| formula | symmetry | system | method | atomic volume [Å3/atom] |
|---|---|---|---|---|
| PbSnTe2 | #51 | -0.5% (001) biaxial strain | optB88-vdW | 35.2 |